First-principles data

1. Ruddlesden-Popper SrGd2Al2O7, point defect V_O^0 (site 2 of 3), cell size N_atoms = 48: DFT-PBEsol calculated largest energy gap near the Fermi level 2.231 eV, calculated HOMO-LUMO energy gap ΔE_HL 0.151 eV
2. Cu2CdGeTe4 (space group #121): GW (G₀W₀@r2SCAN) (remark: doubtful) calculated largest energy gap near the Fermi level 0.285 eV
3. ordered YSc1.5Al0.5N3 (space group #6), point defect V_N^0 (site 5 of 6), cell size N_atoms = 24: DFT-HSE06 calculated largest energy gap near the Fermi level 0.580 eV, calculated HOMO-LUMO energy gap ΔE_HL 0.000 eV
4. indium nitride (space group #216), point defect Rh_In, site fraction 1/16: DFT-HSE06 calculated largest energy gap near the Fermi level 0.394 eV, calculated HOMO-LUMO energy gap ΔE_HL 0.000 eV; vs experiment: undoped InN (zincblende, F-43m): band gap 0.61 eV (direct)